DFT results

According to HSE06, C on N's site next to a vacancy of Ga in wurtzite GaN (space group P63mc) (remark: C_N–v_Ga(+2) can rearrange into a lower defect; C_N–v_Ga can rearrange into a lower defect) has a binding energy of the complex (C_N⁺ + V_Ga⁺ -> (C_N–V_Ga)²⁺, energy cost of separating the pair) of 5.27 eV. According to HSE06, C on N's site next to Sc on Al's site in wurtzite AlN (space group P63mc) has a binding energy of the complex (C_N³⁺ + Sc_Al⁰ -> (C_N–Sc_Al)³⁺, energy cost of separating the pair) of 0.85 eV, a binding energy of the complex (C_N⁰ + Sc_Al⁰ -> (C_N–Sc_Al)⁰, energy cost of separating the pair) of 0.43 eV and a binding energy of the complex (C_N⁻ + Sc_Al⁰ -> (C_N–Sc_Al)⁻, energy cost of separating the pair) of -0.06 eV.